Compound & Space group & System & Method & Remark & Computed lowest direct band-gap energy E_dir [eV] & experiment \\
\hline
SeO2 & P212121 & - & DFT-HSE06 & - & 4.634 & - \\
Sc₂YAl₂N₅ & R3m & under biaxial strain of -1.5% in the (0001) plane & DFT-PBEsol & doubtful: the gap is so narrow that the bands may be crossed or inverted & 0.873 & - \\
BeZn₃S₄ & I4̄2m & - & DD-r2SCANH+SOC & - & 4.600 & - \\
B2 rubidium iodide & - & - & DFT (LDA) & - & 3.731 & RbI (rocksalt, Fm-3m): band gap = 6.0 eV (80 K, direct, Γ15(3/2)-Γ1 interband threshold, optical absorption) \\